Calculated properties

compound; space group; system; method; remark; defect formation energy [eV]
CuGaSnSe4; I-4; neutral Cu-on-Ga antisite, 35-atom cell, from the pure elements; rev-vdW-DF2; doubtful: it includes the strain energy of another functional's geometry; 1.52
KS5Ta; P21/c; neutral S_i, 56-atom cell, from the pure elements; PET-MAD-S 1.6 (machine-learned potential); -; 0.66
Nb2RuSi2; C2/m; neutral V_Ru, 30-atom cell, from the pure elements; PBEsol; -; 3.23
CaMg2Cu4; I4/mmm; neutral Ca-on-Mg antisite, 28-atom cell, from the pure elements; HSE06; doubtful: it includes the strain energy of another functional's geometry; 1.08
Bi2InPd7Te2; I4/mmm; neutral In_Te, 24-atom cell, from the pure elements; PBEsol; -; 0.10
B2Ga3P5; R3m; neutral V_Ga (site 1 of 3), 30-atom cell, from the pure elements; WC; doubtful: it includes the strain energy of another functional's geometry; 2.26
MgVSiO5; Cc; neutral Mg vacancy, 32-atom cell, from the pure elements; r2SCAN; -; 5.18
Au2Pd5V; I4/mmm; neutral H_i, 32-atom cell, from the pure elements; PBEsol; doubtful: it relaxed to a cell whose proportions differ from the given one's by over 8%; 0.00
BiPd12Sn3; P4/mmm; neutral Bi_Sn (site 1 of 2), 32-atom cell, from the pure elements; r2SCAN+D3(BJ)-ATM; -; 1.23
AlCuF6; R-3; neutral V_Cu, 32-atom cell, from the pure elements; MS-PBEl; doubtful: it includes the strain energy of another functional's geometry; 9.52
PtCuAl6; P4/mmm; neutral Al-on-Pt antisite, 32-atom cell, from the pure elements; r2SCAN; -; 2.17
Y2RuNi3P4; P-4m2; neutral P vacancy (site 1 of 3), 30-atom cell, from the pure elements; r2SCAN+rVV10; doubtful: it includes the strain energy of another functional's geometry; 0.89